DFT results

formula & space group & case & theory & remark & result \\
\hline
NiCoZrHf & Amm2, No. 38 & +2% isotropic strain within the (001) plane & r2SCAN+rVV10 & - & volume 16.0 Å^3/atom \\
copper aluminum selenide (CuAlSe2) & P4_2/m, No. 84 & - & r2SCAN+D3(BJ) & doubtful: it includes the strain energy of another functional's geometry & enthalpy of formation -0.58 eV atom⁻¹ \\
Sr2CuZnN & P4/mmm & - & DFT-HSE06 & - & C33 134.7 GPa; C44 24.12 GPa; Poisson's ratio (Hill) 0.295; longitudinal wave speed c_L in a polycrystal 4.261 km s⁻¹; v_t (polycrystal) 2.298 km s⁻¹; θ_D from the mean sound velocity 272.4 K \\
AlNiPdHf & P6_3mc, No. 186 & - & MACE-MPA-0 (machine-learned potential) & - & B_0 155 GPa \\
AgNi2W & P4/mmm, No. 123 & - & MACE-MPA-0 (machine-learned potential) & - & enthalpy of formation 0.10 eV atom⁻¹ \\
CuZrBa & P4/nmm, No. 129 & - & DFT-PBEsol & - & room-temperature resistivity 98.3 μΩ·cm \\
Sc4Si3 & I-43d & - & DFT-HSE06 & - & density of states within about 0.4 eV of the Fermi energy 0.365 states/eV per atom \\
Al2In4AsSb5 & P3m1, No. 156 & - & HSE12s & - & theoretical minimum direct band gap 0.302 eV \\